8-formula-unit PbTiO3 perovskite supercell with 2 Zr substituted for Ti, single SQS, zero stress, space group P4mm | r2SCAN+rVV10 (remark: not checked against measurements; functionals give different forms of the perovskite cell) | CN_eff(Zr) 5.6 | maximum displacement of zirconium atoms from their ideal sites 0.31 Å | mean Ti–X distance (X = bonded atom) 1.904 Å | min. Ti bond length 1.753 Å | CN_eff(Ti) 4.6 | maximum displacement of titanium atoms from their ideal sites 0.37 Å
perovskite SrZrO3 with 1 Zr replaced by Y and 1 O by F in a supercell of 8 formula units, lowest in energy of the arrangements tried, cell shape and volume relaxed, space group P1 | r2SCAN+rVV10 (remark: not checked against measurements) | CN_eff(Zr) 5.9 | maximum displacement of zirconium atoms from their ideal sites 0.13 Å | mean Y–X distance (X = bonded atom) 2.204 Å | min. Y bond length 2.161 Å | CN_eff(Y) 5.9 | maximum displacement of yttrium atoms from their ideal sites 0.07 Å